1. In3 La3 Rh2 (C2/m): DFT-r2SCAN width of hyperbolic range 0.00 eV, mean interband ε2 from 800 to 2500 nm 36
2. Al1 Au6 Y1 (C2/m): DFT-r2SCAN width of hyperbolic range 0.00 eV, mean interband ε2 from 800 to 2500 nm 48
3. Al1 Ba1 Mg1 Zn2 (I-4m2): DFT-r2SCAN width of hyperbolic range 0.00 eV, mean interband ε2 from 800 to 2500 nm 32
4. Mg2 Mn1 Ni3 (P63/mmc): DFT-r2SCAN width of hyperbolic range 0.00 eV, mean interband ε2 from 800 to 2500 nm 39
5. Au1 N3 Ti4 (P63/mmc): DFT-r2SCAN width of hyperbolic range 0.00 eV, mean interband ε2 from 800 to 2500 nm 57
6. HfZr2Ni2 (P4/mbm): DFT-r2SCAN width of hyperbolic range 0.00 eV, mean interband ε2 from 800 to 2500 nm 56
7. Ca2Ni4ZnSb3 (P-4m2): DFT-r2SCAN width of hyperbolic range 0.00 eV, mean interband ε2 from 800 to 2500 nm 25
8. B1 La1 Ni2 (P6222): DFT-r2SCAN width of hyperbolic range 0.00 eV, mean interband ε2 from 800 to 2500 nm 38
9. Al4 Pd3 Ru1 (P4/mmm): DFT-r2SCAN width of hyperbolic range 0.00 eV, mean interband ε2 from 800 to 2500 nm 28
10. Ga5 La2 Pd3 (Ibam): DFT-r2SCAN width of hyperbolic range 0.00 eV, mean interband ε2 from 800 to 2500 nm 46
11. Ir4 Ru1 Sc5 (P4/mmm): DFT-r2SCAN width of hyperbolic range 0.00 eV, mean interband ε2 from 800 to 2500 nm 53
12. Ba2PdZn6 (P-3m1): DFT-r2SCAN width of hyperbolic range 0.00 eV, mean interband ε2 from 800 to 2500 nm 36
13. Au2 Ca1 Ga1 In1 (P4/nmm): DFT-r2SCAN width of hyperbolic range 0.00 eV, mean interband ε2 from 800 to 2500 nm 46
14. Ga1 Th2 (I4/mcm): DFT-r2SCAN width of hyperbolic range 0.00 eV, mean interband ε2 from 800 to 2500 nm 73
15. Au2 Ca1 Ga2 Mg1 (P-3m1): DFT-r2SCAN width of hyperbolic range 0.04 eV, mean interband ε2 from 800 to 2500 nm 18
16. La2 Ni12 Si7 (P-6): DFT-r2SCAN width of hyperbolic range 0.00 eV, mean interband ε2 from 800 to 2500 nm 47
17. Sc2Mg2Fe (I4/mmm): DFT-r2SCAN width of hyperbolic range 0.00 eV, mean interband ε2 from 800 to 2500 nm 36
18. Mg2 Pt3 Zr2 (R3m): DFT-r2SCAN width of hyperbolic range 0.00 eV, mean interband ε2 from 800 to 2500 nm 48
19. Ga4 Zn1 (Fmmm): DFT-r2SCAN width of hyperbolic range 0.00 eV, mean interband ε2 from 800 to 2500 nm 51
20. Ga5 Hf2 Mo1 (I4/mmm): DFT-r2SCAN width of hyperbolic range 0.00 eV, mean interband ε2 from 800 to 2500 nm 39
21. LaCu2Al (R-3m): DFT-r2SCAN width of hyperbolic range 0.00 eV, mean interband ε2 from 800 to 2500 nm 34
22. Cu2 Ga1 Si1 Y1 (I4mm): DFT-r2SCAN width of hyperbolic range 0.00 eV, mean interband ε2 from 800 to 2500 nm 18
23. H2 Pa1 Si1 Tc1 (Cmcm): DFT-r2SCAN width of hyperbolic range 0.00 eV, mean interband ε2 from 800 to 2500 nm 50
24. Ag5 S1 Se2 (Imm2): DFT-r2SCAN width of hyperbolic range 0.00 eV, mean interband ε2 from 800 to 2500 nm 6.8
25. PtAu5Zn8 (I-4): DFT-r2SCAN width of hyperbolic range 0.00 eV, mean interband ε2 from 800 to 2500 nm 75
26. Ag1 Al8 Pd2 (C2/m): DFT-r2SCAN width of hyperbolic range 0.00 eV, mean interband ε2 from 800 to 2500 nm 43
27. Al1 S3 Y4 (Cmmm): DFT-r2SCAN width of hyperbolic range 0.00 eV, mean interband ε2 from 800 to 2500 nm 19
28. Au2Zn3 (Fdd2): DFT-r2SCAN width of hyperbolic range 0.00 eV, mean interband ε2 from 800 to 2500 nm 66
29. Al3 Ir2 La1 (Cmcm): DFT-r2SCAN width of hyperbolic range 0.00 eV, mean interband ε2 from 800 to 2500 nm 38
30. Ni1 Sb2 Tb1 (P4/nmm): DFT-r2SCAN width of hyperbolic range 0.00 eV, mean interband ε2 from 800 to 2500 nm 38
31. Al5 Au5 Ba2 (Amm2): DFT-r2SCAN width of hyperbolic range 0.00 eV, mean interband ε2 from 800 to 2500 nm 36
32. Ba1 Cu2 Ga5 (Immm): DFT-r2SCAN width of hyperbolic range 0.00 eV, mean interband ε2 from 800 to 2500 nm 44